DFT results

Q: What does optPBE-vdW give for RbCdSbBr₂Cl₄ (C2, #5)?
A: The energy of mixing from RbCdSbCl6 and RbCdSbBr6 in the P312 structure is -1.420 meV/atom.

Task: estimate the DFT (LDA) result for RbCdSbBr₃Cl₃ (P1, #1) (remark: doubtful: it includes the strain energy of another functional's geometry).
Answer: energy of mixing from RbCdSbCl6 and RbCdSbBr6 in the P312 structure -1.897 meV/atom